compound & symmetry & case & theory & result \\
\hline
Sc$_{2}$AgZn & Pmma, #51 & (001) in-plane biaxial strain of +1.5% & GGA-PBEsol & electronic DOS in a window of about ±0.2 eV centered on the Fermi energy 0.895 states/eV per atom; E(ε) − E(0) 3.895 meV/atom; mean in-plane stress (negative in compression) 2.204 GPa \\
RbAlP & C2/m & - & GGA-PBEsol & V/N 25.2 A^3/atom \\
Sc$_{4}$ZrLi$_{5}$ & P4/mmm, #123 & - & rev-vdW-DF2 & electronic DOS in a window of about ±0.2 eV centered on the Fermi energy 1.360 states/eV per atom \\
MgHg2S3 & Cc & - & HSE06 & ΔE vs. Imm2 order 0.073 meV/atom \\